A surface Co atom (bonded to 9 Co, and to Cl and Mo of the adsorbate; 0.1 Å above the adsorbate-free surface's top heavy atom) beside reacted MoO2Cl2 (split into ClMoO2 (on Co) and Cl (on Co)) on pristine cobalt (0001) substrate (coverage 1.19 per nm²) was studied in PBEsol ΔSCF on r2SCAN+rVV10 geometries (remark: its lab check passed, but had no case like this; other products may be lower; about the mean of a spin-split line), where its core-level Co 2p3/2 binding-energy shift (relative to the substrate's own line) equals -0.18 eV.

Within RPBE ΔSCF on r2SCAN+rVV10 geometries, a surface Co atom (bonded to 6 Si, and to N of the adsorbate; 0.5 Å below the adsorbate-free surface's top heavy atom; one of 2 alike) beside reacted NF3 (split into N (on Co and Si) and 3 × F (on Si)) on CoSi2(111) without adsorbates, its outer trilayer consisting of one Co plane between two Si planes (coverage 0.91 per nm²) (remark: its lab check passed, but had no case like this; other products may be lower) is found to have a core-level Co 2p3/2 binding-energy shift (relative to the substrate's own line) of -0.37 eV.